LiMnCrF6 in P42nm by r2SCAN meta-GGA -> formation energy per atom -3.07 eV/atom
ordered Cs0.5Rb0.5I in R-3m by HSE06 hybrid DFT -> calculated energy band gap 4.80 eV
CoGaAl2O6 in R3 by r2SCAN+U -> shear modulus μ 147 GPa, Young modulus 371 GPa
CaMnTc2O6 in Pmc2_1 by r2SCAN+U -> volume 11.2 Å³ per atom
LiVSi2O6 in C2/c by r2SCANh -> calculated energy band gap 2.60 eV
Ag3NbS4 in P-43m by r2SCAN+rVV10 -> formation energy per atom -0.51 eV/atom
NaSbTe2 in R-3m by r2SCAN meta-GGA -> volume 31.7 Å³ per atom
LuTa2O5N in C2 by GGA-PBE -> total magnetic moment per atom 0.00 μB/atom
CaCu3Pt4O12 in Im-3 by GGA-PBE -> D_calc 9.14 g/cm3, formation energy with respect to competing phases 72 meV atom⁻¹, crystal binding energy relative to isolated atoms 4.33 eV/atom
Ra2BaTeO6 in Fm-3m by r2SCAN meta-GGA -> D_calc 7.64 g/cm3, formation energy with respect to competing phases -16 meV atom⁻¹, crystal binding energy relative to isolated atoms 4.85 eV/atom
BaLu2ZnO5 in I4/mcm by HSE06 hybrid DFT -> calculated energy band gap 5.09 eV
UO2Cl2 in Imma by r2SCAN+U -> calculated energy band gap 1.43 eV
hexagonal MnNiGe in P63/mmc by r2SCAN meta-GGA -> bulk modulus K 138 GPa
NaEuYF6 in P3 by r2SCAN meta-GGA -> volume 13.0 Å³ per atom
CsTaSe3 in Cmc2_1 by r2SCAN+rVV10 -> bulk modulus K 22 GPa
KMnCl2F2 in C2/m by r2SCAN meta-GGA -> total magnetic moment per atom 0.00 μB/atom